We ran MACE-MPA-0 (machine-learned potential) on MoPt2Co (Cmcm, No. 63) and found that its G_Hill is 121.0 GPa, its polycrystalline Young's modulus (Hill) is 315.6 GPa, its Poisson's ratio from the Hill-averaged bulk and shear moduli is 0.305, its polycrystalline longitudinal elastic wave velocity vl is 5.190 km s⁻¹, its vt (polycrystal) is 2.750 km s⁻¹ and its ΘD (elastic) is 378.3 K.
When Zn2InPN4 (I-4, No. 82) is calculated with DFT-PBEsol, the lowest ω_opt(Γ) (< 0 if imaginary) is 148.8 1/cm, the ε∞ (isotropic average) is 5.983 and the long-wavelength refractive index n∞ averaged over polarisation directions is 2.446.
We ran PET-OMAD-S (machine-learned potential) on TiGeSe (P4/nmm, No. 129) and found that its K0 is 111 GPa.
When As2SO5 (Cm, No. 8) (5 GPa) is calculated with CAM-B3LYP, the computed minimum direct band gap is 7.219 eV.